Simulation summary

crystal & symmetry & system & functional & remark & result \\
\hline
MgNi₂P₂ & I4/mmm & Pt substitutional on Ni, 1 in 10 & LDA & - & near-Fermi-level density of states (DOS, window half-width ≈ 0.4 eV) 0.413 states/eV per atom \\
CeAgPb & P6₃mc & - & PBEsol & - & near-Fermi-level density of states (DOS, window half-width ≈ 0.4 eV) 2.537 states/eV per atom; spin polarization P close to the Fermi level 76.82 %; maximum spin magnetic moment on a single atom 0.894 μB \\
RhBiS2 & R-3m & - & N12 & - & near-Fermi-level density of states (DOS, window half-width ≈ 0.4 eV) 0.241 states/eV per atom \\
α-iron disilicide & - & - & vdW-DF3-opt2 & - & near-Fermi-level density of states (DOS, window half-width ≈ 0.4 eV) 0.429 states/eV per atom \\
InGa₃N₂Sb₂ & R3m & neutral Ga vacancy (next to 4 Sb), 32-atom cell & HSE06 & - & near-Fermi-level density of states (DOS, window half-width ≈ 0.4 eV) 0.146 states/eV per atom \\
LaZr₂Ga₂ & I4/mmm & neutral native La interstitial, 25-atom cell & HSEsol & - & near-Fermi-level density of states (DOS, window half-width ≈ 0.4 eV) 0.730 states/eV per atom \\
ZrPdIn₅ & P4/mmm & - & r²SCAN+SOC & - & near-Fermi-level density of states (DOS, window half-width ≈ 0.4 eV) 0.440 states/eV per atom \\
Pt2Ni2GeSi & P4mm & neutral Ni-on-Pt antisite (next to 1 Ge, 4 Ni, 4 Pt and 4 Si), 24-atom cell & mBEEF & - & near-Fermi-level density of states (DOS, window half-width ≈ 0.4 eV) 0.225 states/eV per atom \\
Sr₃La₃ScSe₈ & R3̄m & neutral Sr vacancy, 30-atom cell & r²SCAN & - & near-Fermi-level density of states (DOS, window half-width ≈ 0.4 eV) 0.299 states/eV per atom \\
HfNb₄N₅ & I4/m & - & TM & - & near-Fermi-level density of states (DOS, window half-width ≈ 0.4 eV) 0.316 states/eV per atom \\
HfZr₃P₃O & Immm & - & r²SCAN & - & near-Fermi-level density of states (DOS, window half-width ≈ 0.4 eV) 0.503 states/eV per atom \\
SnGe₃ & R3m & - & LDA & - & near-Fermi-level density of states (DOS, window half-width ≈ 0.4 eV) 0.081 states/eV per atom \\
Nb₁₄ZnSn & P4/mmm & neutral Nb vacancy (site 5 of 5), 32-atom cell & HSE06 & - & near-Fermi-level density of states (DOS, window half-width ≈ 0.4 eV) 0.838 states/eV per atom \\
Ti7Al6 & R-3m & neutral Al vacancy, 52-atom cell & HSE06 & - & near-Fermi-level density of states (DOS, window half-width ≈ 0.4 eV) 0.540 states/eV per atom \\
HfTi3C2 & P63/mmc & neutral Hf vacancy, 48-atom cell & r²SCAN+SOC & - & near-Fermi-level density of states (DOS, window half-width ≈ 0.4 eV) 0.610 states/eV per atom \\
BaPt₄Al₆ & P6̄m2 & neutral Al vacancy (11-fold site), 33-atom cell & r²SCAN+SOC & - & near-Fermi-level density of states (DOS, window half-width ≈ 0.4 eV) 0.365 states/eV per atom \\
Sr₂Pd₄Zn₅ & Fmmm & Mg substitutional on Zn (site 3 of 3), 1 in 15 & HSE06 & - & near-Fermi-level density of states (DOS, window half-width ≈ 0.4 eV) 0.302 states/eV per atom \\
Ti2Rh4Ni2B & I4/mmm & V substituting for Ti, 1 in 8 & vdW-DF-C09 & - & near-Fermi-level density of states (DOS, window half-width ≈ 0.4 eV) 0.582 states/eV per atom \\
Mo₂GaC & R3m & Mn substitutional on Mo (site 1 of 2), 25% Mn & PBEsol & - & near-Fermi-level density of states (DOS, window half-width ≈ 0.4 eV) 0.517 states/eV per atom; spin polarization P close to the Fermi level -11.81 %; net spin magnetic moment per cell 1.78 μB; maximum spin magnetic moment on a single atom 1.668 μB \\
Pt₄Se₅STe₂ & P1 & - & rVV10 & - & near-Fermi-level density of states (DOS, window half-width ≈ 0.4 eV) 0.320 states/eV per atom; alloy formation enthalpy from the Cm parent compounds Pt₂Se₃Te and Pt₂S₃Te 5.567 meV/atom \\
Ca3IrSn3 & C2/m & - & HSE06 & - & near-Fermi-level density of states (DOS, window half-width ≈ 0.4 eV) 0.336 states/eV per atom \\
CaMg₈ & I4/mmm & Zn substitutional on Mg (next to 1 Ca and 11 Mg), 1 in 24 & PBEsol & - & near-Fermi-level density of states (DOS, window half-width ≈ 0.4 eV) 0.478 states/eV per atom \\
ScGeTe₄ & Cmc2₁ & - & rev-vdW-DF2 & - & near-Fermi-level density of states (DOS, window half-width ≈ 0.4 eV) 0.445 states/eV per atom \\
BaPt₄In & F4̄3m & Eu substitutional on Ba, 1 in 4 & PBEsol & - & near-Fermi-level density of states (DOS, window half-width ≈ 0.4 eV) 0.650 states/eV per atom; spin polarization P close to the Fermi level 43.15 %; net spin magnetic moment per cell 6.527 μB; maximum spin magnetic moment on a single atom 6.589 μB \\
Sc3SbSe2 & C2/c & - & PBEsol & - & near-Fermi-level density of states (DOS, window half-width ≈ 0.4 eV) 0.514 states/eV per atom; Hill shear modulus 45.06 GPa; polycrystalline Young's modulus (Hill) 114.3 GPa; Poisson's ratio (Voigt–Reuss–Hill average) 0.268; longitudinal acoustic velocity (polycrystalline average) 5.127 km/s; polycrystalline transverse sound velocity 2.886 km/s \\
LaRh₆Sn₄ & P6̄m2 & - & HSE06 & - & near-Fermi-level density of states (DOS, window half-width ≈ 0.4 eV) 0.328 states/eV per atom \\
Mg₂Sc₂Ir₄B & I4/mmm & - & GAM & - & near-Fermi-level density of states (DOS, window half-width ≈ 0.4 eV) 0.300 states/eV per atom \\
GeSi₃C₃Sn & P3m1 & neutral native Ge interstitial, 48-atom cell & GFN1-xTB (tight binding) & doubtful: the cells may differ in a second way, such as a distortion that only some of them made, so their differences needn't come from the stated change & near-Fermi-level density of states (DOS, window half-width ≈ 0.4 eV) 0.094 states/eV per atom \\
V₂FeIr₉ & P4/mmm & neutral Ir vacancy (site 1 of 4), 48-atom cell & BEEF-vdW & not the ground state & near-Fermi-level density of states (DOS, window half-width ≈ 0.4 eV) 0.804 states/eV per atom; spin polarization P close to the Fermi level 4.61 %; net spin magnetic moment per cell 13.33 μB; maximum spin magnetic moment on a single atom 2.819 μB \\
Y₇Co₂Te₂ & Imm2 & P substitutional on Te (8-fold site), 1 in 6 & vdW-DF3-opt2 & - & near-Fermi-level density of states (DOS, window half-width ≈ 0.4 eV) 0.943 states/eV per atom \\
PdAl2 & Fm-3m & Hg substituting for Al, 1 in 32 & PBEsol & doubtful & near-Fermi-level density of states (DOS, window half-width ≈ 0.4 eV) 0.351 states/eV per atom \\
tetrataenite (NiFe) & - & Al substitutional on Fe, 1 in 16 & r²SCAN & - & near-Fermi-level density of states (DOS, window half-width ≈ 0.4 eV) 0.601 states/eV per atom; spin polarization P close to the Fermi level -52.01 %; net spin magnetic moment per cell 52.77 μB; maximum spin magnetic moment on a single atom 2.951 μB \\